Simulation summary

r2SCAN run on Sr₂MgPd₄As₃ in P-4m2, No. 115 finished: electrons per atom (filled shells, Pd 4d) = 9.4, band centre from the Fermi level (filled shells, Pd 4d) = -3.31 eV, electrons per atom (filled shells, As 4s) = 1.7, band centre from the Fermi level (filled shells, As 4s) = -11.47 eV, electrons per atom (filled shells, As 4p) = 4.0, band centre from the Fermi level (filled shells, As 4p) = -3.53 eV
r2SCAN run on Ce₂Pt₈P in Amm2, No. 38 finished: electrons per atom (filled shells, P 3p) = 3.4, band centre from the Fermi level (filled shells, P 3p) = -5.76 eV
r²SCAN+rVV10 run on C₇H₄Ag₂O₆S in P-1, No. 2 finished: electrons per atom (filled shells, Ag 4d) = 9.9, band centre from the valence band top (filled shells, Ag 4d) = -1.82 eV, electrons per atom (filled shells, H 1s) = 0.6, band centre from the valence band top (filled shells, H 1s) = -6.63 eV, electrons per atom (filled shells, C 2p) = 2.6, band centre from the valence band top (filled shells, C 2p) = -5.33 eV
r2SCAN run on EuP₅O₁₄ in P2₁/c, No. 14 finished: electrons per atom (filled shells, O 2p) = 4.9, band centre from the valence band top (filled shells, O 2p) = -3.08 eV
r2SCAN run on NiIr2Pt in I-4m2 finished: electrons per atom (filled shells, Ni 3d) = 8.8, band centre from the Fermi level (filled shells, Ni 3d) = -2.02 eV, electrons per atom (filled shells, Ir 5d) = 7.9, band centre from the Fermi level (filled shells, Ir 5d) = -3.67 eV, electrons per atom (filled shells, Pt 5d) = 8.8, band centre from the Fermi level (filled shells, Pt 5d) = -4.34 eV
r2SCAN run on La2GeSi in Amm2 finished: electrons per atom (filled shells, La 5d) = 2.2, band centre from the Fermi level (filled shells, La 5d) = -1.91 eV, electrons per atom (filled shells, La 4f) = 0.1, band centre from the Fermi level (filled shells, La 4f) = -1.53 eV, electrons per atom (filled shells, Ge 4s) = 1.3, band centre from the Fermi level (filled shells, Ge 4s) = -8.36 eV
r2SCAN run on CaMg₂Pt₂ in P4/mbm, No. 127 finished: electrons per atom (filled shells, Pt 5d) = 9.4, band centre from the Fermi level (filled shells, Pt 5d) = -3.29 eV
r2SCAN run on HfGa₂ in I4₁/amd, No. 141 finished: electrons per atom (filled shells, Hf 5d) = 3.3, band centre from the Fermi level (filled shells, Hf 5d) = -2.70 eV, electrons per atom (filled shells, Ga 4s) = 1.0, band centre from the Fermi level (filled shells, Ga 4s) = -6.88 eV, electrons per atom (filled shells, Ga 4p) = 2.1, band centre from the Fermi level (filled shells, Ga 4p) = -3.83 eV
r2SCAN run on ZnPtAsO6 in P-31c finished: electrons per atom (filled shells, As 4p) = 1.1, band centre from the Fermi level (filled shells, As 4p) = -6.20 eV, electrons per atom (filled shells, O 2p) = 4.9, band centre from the Fermi level (filled shells, O 2p) = -3.64 eV
r2SCAN run on Zr₃Rh₂PdZnAl₂ in Amm2, No. 38 finished: electrons per atom (filled shells, Zr 4d) = 3.0, band centre from the Fermi level (filled shells, Zr 4d) = -2.35 eV, electrons per atom (filled shells, Rh 4d) = 8.3, band centre from the Fermi level (filled shells, Rh 4d) = -3.01 eV, electrons per atom (filled shells, Pd 4d) = 9.3, band centre from the Fermi level (filled shells, Pd 4d) = -3.98 eV
r2SCAN run on HfNbAs in Pnma, No. 62 finished: electrons per atom (filled shells, Hf 5d) = 3.1, band centre from the Fermi level (filled shells, Hf 5d) = -2.78 eV, electrons per atom (filled shells, Nb 4d) = 4.4, band centre from the Fermi level (filled shells, Nb 4d) = -2.62 eV, electrons per atom (filled shells, As 4s) = 1.4, band centre from the Fermi level (filled shells, As 4s) = -12.67 eV
r2SCAN run on CoIr2 in Cmcm finished: electrons per atom (filled shells, Co 3d) = 7.7, band centre from the Fermi level (filled shells, Co 3d) = -2.72 eV, electrons per atom (filled shells, Ir 5d) = 7.9, band centre from the Fermi level (filled shells, Ir 5d) = -3.80 eV